alpha-cristobalite SiO2 (101) surface carrying 4.9 × 10¹⁴ single silanols/cm², band of the Si-O stretch of OH bonded to Si (mixed with the bend of OH bonded to Si; motion of the slab's own bonds; the lower in wavenumber of 2 such; one mode per cell) at the reacting site after the step O-SiMe3* + SiH2Cl2 → O-SiH2Cl* + SiMe3Cl (earlier: SiMe3(NMe2) binds at O-H and loses NMe2 as HNMe2), simulation cell of 1.6 nm² by rev-vdW-DF2 (remark: the product may have lower forms) → bond length averaged over the stretching bonds 1.642 Å